{"formula": "Na3Mg3HgPb2", "sg": "P-62m", "xc": "DFT-r2SCAN", "ΔEf [eV atom⁻¹]": -0.2}
{"formula": "Sr₂Ti₃O₈", "sg": "Cmm2", "xc": "DFT-r2SCAN", "ΔEf [eV atom⁻¹]": -3.4}
{"formula": "Nb₄NiP", "sg": "P4/nbm", "xc": "DFT-r2SCAN", "ΔEf [eV atom⁻¹]": -0.6}
{"formula": "PtSeS", "sg": "F-43m", "xc": "r²SCAN+rVV10", "ΔEf [eV atom⁻¹]": -0.4}
{"formula": "Sc₂HfSe₄", "sg": "P2₁/m", "xc": "r²SCAN+rVV10", "ΔEf [eV atom⁻¹]": -1.8}
{"formula": "GeAs2S", "sg": "Pmmn", "xc": "r²SCAN+D4", "ΔEf [eV atom⁻¹]": -0.2}
{"formula": "Sr2RhTl7", "sg": "P4mm", "xc": "DFT-r2SCAN", "ΔEf [eV atom⁻¹]": -0.2}
{"formula": "CaC₄O₄", "sg": "C2/m", "xc": "DFT-r2SCAN", "ΔEf [eV atom⁻¹]": -1.2}
{"formula": "CdAl2Se4", "sg": "Fd-3m", "xc": "r²SCAN+rVV10", "ΔEf [eV atom⁻¹]": -0.9}
{"formula": "SrAuSn₃", "sg": "I4mm", "xc": "DFT-r2SCAN", "ΔEf [eV atom⁻¹]": -0.4}
{"formula": "NaZr2S3", "sg": "P-3m1", "xc": "DFT-r2SCAN", "ΔEf [eV atom⁻¹]": -1.8}
{"formula": "LiSi₂P₃", "sg": "Imm2", "xc": "HSE06+D3", "ΔEf [eV atom⁻¹]": -0.4}
{"formula": "ThPt", "sg": "Cmcm", "xc": "DFT-r2SCAN", "ΔEf [eV atom⁻¹]": -1.3}
{"formula": "Rb₂Ge₂Si₂O₇", "sg": "R-3m", "xc": "r²SCAN+rVV10", "ΔEf [eV atom⁻¹]": -2.4}
{"formula": "KNa₂LuF₆", "sg": "P2₁", "xc": "DFT-r2SCAN", "ΔEf [eV atom⁻¹]": -3.5}
{"formula": "Lu(SeO₃)F", "sg": "P2₁/c", "xc": "r²SCAN+rVV10", "ΔEf [eV atom⁻¹]": -2.6}
{"formula": "RaPtHgIn₂", "sg": "I4mm", "xc": "r²SCAN+rVV10", "ΔEf [eV atom⁻¹]": -0.6}
{"formula": "Rb2NaAlSb2", "sg": "Ibam", "xc": "r²SCAN+rVV10", "ΔEf [eV atom⁻¹]": -0.6}
{"formula": "BaNiSi", "sg": "Pnma", "xc": "r²SCAN+rVV10", "ΔEf [eV atom⁻¹]": -0.5}
{"formula": "SrAuSb", "sg": "P-6m2", "xc": "DFT-PBE", "ΔEf [eV atom⁻¹]": -0.9}
{"formula": "Li₂PtSi", "sg": "F-43m", "xc": "DFT-r2SCAN", "ΔEf [eV atom⁻¹]": -0.7}
{"formula": "Li₃B₄C₄", "sg": "P-6m2", "xc": "r²SCAN+rVV10", "ΔEf [eV atom⁻¹]": -0.3}
{"formula": "Li₂ZnF₄", "sg": "R-3", "xc": "DFT-r2SCAN", "ΔEf [eV atom⁻¹]": -2.9}
{"formula": "AgSrTeF", "sg": "P4/nmm", "xc": "r²SCAN+rVV10", "ΔEf [eV atom⁻¹]": -2.2}
{"formula": "PrMgPd2", "sg": "Fm-3m", "xc": "DFT-r2SCAN", "ΔEf [eV atom⁻¹]": -0.7}
{"formula": "RbBa₂I₄Cl", "sg": "I4/mcm", "xc": "r²SCAN+rVV10", "ΔEf [eV atom⁻¹]": -2.1}
{"formula": "Ca₃NiN", "sg": "Cmcm", "xc": "DFT-r2SCAN", "ΔEf [eV atom⁻¹]": -0.4}
{"formula": "cubic Laves phase SrAl₂", "xc": "DFT-r2SCAN", "ΔEf [eV atom⁻¹]": -0.3}
{"formula": "Rb₂Zn₃Te₄", "sg": "C222", "xc": "DFT-HSE06", "ΔEf [eV atom⁻¹]": -0.8}
{"formula": "Zr₄Al₃", "sg": "P6/mmm", "xc": "DFT-r2SCAN", "ΔEf [eV atom⁻¹]": -0.5}
{"formula": "HfGeTe₄", "sg": "Cmc2₁", "xc": "r²SCAN+rVV10", "ΔEf [eV atom⁻¹]": -0.5}
{"formula": "AgTiI₅", "sg": "I-4", "xc": "r²SCAN+rVV10", "ΔEf [eV atom⁻¹]": -0.6}